According to r2SCAN+DMFT at 600 K with no U on the anions, paramagnetic, from the conductivity under 0.5 eV, MoMg2N3 (Cmcm) (double counting: following, bands: r2scan, kelvin: 600, wavelength: 633) has a DMFT plasma frequency from the optical conductivity below 0.5 eV of 2.55 eV.
At the r2SCAN+DMFT at 600 K with no U on the anions and a fixed double counting, paramagnetic, from the conductivity under 0.5 eV level, Mn5Li3Te8 (P-4m2) (double counting: fixed, bands: r2scan, kelvin: 600, wavelength: 5000) shows a DMFT plasma frequency from the optical conductivity below 0.5 eV of 2.09 eV.
At the r2SCAN+DMFT at 600 K with no U on the anions and a fixed double counting, paramagnetic, from the conductivity under 0.5 eV level, SnCo2Hf2Sb (I-42d) shows a DMFT plasma frequency from the optical conductivity below 0.5 eV of 2.98 eV.
At the r2SCAN+DMFT at 600 K with no U on the anions and a fixed double counting, paramagnetic, from the conductivity under 0.5 eV level, Fe3GaTe2 (P63/mmc) (double counting: fixed, bands: r2scan, kelvin: 600, wavelength: 5000) shows a DMFT plasma frequency from the optical conductivity below 0.5 eV of 2.83 eV.
According to r2SCAN+DMFT at 600 K with no U on the anions and a fixed double counting, paramagnetic, from the conductivity under 0.5 eV, LiCu2Mn6Te9 (Imm2) (double counting: fixed, bands: r2scan, kelvin: 600, wavelength: 5000) has a DMFT plasma frequency from the optical conductivity below 0.5 eV of 2.19 eV.
At the r2SCAN+DMFT at 600 K with no U on the anions and a fixed double counting, paramagnetic, from the conductivity under 0.5 eV level, Mn4Zn3GeN8 (R3m) (double counting: fixed, bands: r2scan, kelvin: 600, wavelength: 5000) shows a DMFT plasma frequency from the optical conductivity below 0.5 eV of 2.91 eV.
At the r2SCAN+DMFT at 600 K with a fixed double counting, paramagnetic, from the conductivity under 0.5 eV level, CoEr2B6 (P4/mbm) (double counting: fixed, bands: r2scan, kelvin: 600, wavelength: 5000) shows a DMFT plasma frequency from the optical conductivity below 0.5 eV of 3.65 eV.
At the r2SCAN+DMFT at 600 K with no U on the anions, paramagnetic, from the conductivity under 0.5 eV level, Ni7LuO12 (Im-3) shows a DMFT plasma frequency from the optical conductivity below 0.5 eV of 3.14 eV.
According to r2SCAN+DMFT at 600 K with no U on the anions and a fixed double counting, paramagnetic, from the conductivity under 0.5 eV, Mn2Li4As3 (Imm2) (double counting: fixed, bands: r2scan, kelvin: 600, wavelength: 5000) has a DMFT plasma frequency from the optical conductivity below 0.5 eV of 2.08 eV.
At the r2SCAN+DMFT at 600 K with no U on the anions and a fixed double counting, paramagnetic, from the conductivity under 0.5 eV level, AlFe5S8 (P3m1) shows a DMFT plasma frequency from the optical conductivity below 0.5 eV of 2.75 eV.
At the r2SCAN+DMFT at 600 K with no U on the anions and a fixed double counting, paramagnetic, from the conductivity under 0.5 eV level, Mn2MgNaGeAs (P4mm) (double counting: fixed, bands: r2scan, kelvin: 600, wavelength: 5000) shows a DMFT plasma frequency from the optical conductivity below 0.5 eV of 2.31 eV.
At the PBEsol+DMFT at 600 K with no U on the anions, paramagnetic, from the conductivity under 0.5 eV level, FeTlO2 (R3m) (double counting: following, bands: pbesol, kelvin: 600, wavelength: 633) (remark: as a metal, which may be false) shows a DMFT plasma frequency from the optical conductivity below 0.5 eV of 2.17 eV.
At the r2SCAN+DMFT at 600 K with no U on the anions and a fixed double counting, paramagnetic, from the conductivity under 0.5 eV level, Co2KS2 (I4/mmm) (double counting: fixed, bands: r2scan, kelvin: 600, wavelength: 5000) shows a DMFT plasma frequency from the optical conductivity below 0.5 eV of 2.75 eV.
According to r2SCAN+DMFT at 600 K with no U on the anions and a fixed double counting, paramagnetic, from the conductivity under 0.5 eV, Mn3CuTe4 (P-43m) (double counting: fixed, bands: r2scan, kelvin: 600, wavelength: 5000) has a DMFT plasma frequency from the optical conductivity below 0.5 eV of 2.01 eV.
According to r2SCAN+DMFT at 600 K with no U on the anions, paramagnetic, from the conductivity under 0.5 eV, Ti4LaCa3N8 (Cmm2) (double counting: following, bands: r2scan, kelvin: 600, wavelength: 5000) has a DMFT plasma frequency from the optical conductivity below 0.5 eV of 2.19 eV.
According to r2SCAN+DMFT at 600 K with no U on the anions, paramagnetic, from the conductivity under 0.5 eV, Ti2ScN3 (C2/m) has a DMFT plasma frequency from the optical conductivity below 0.5 eV of 5.93 eV.